Calculated properties

With optB88-vdW//rev-vdW-DF2, we obtain for the reaction Hf(cyclo[CCHCHCHCH])Cl* → HfCl* + cyclo[CCHCHCHCH]* on Hf/N-terminated HfN(100) (remark: the same calculation in rev-vdW-DF2 missed its lab check; the saddle is mainly another motion than the bond's breaking) an ETS − EIS, with the adsorbed reactant as initial state of 2.18 eV.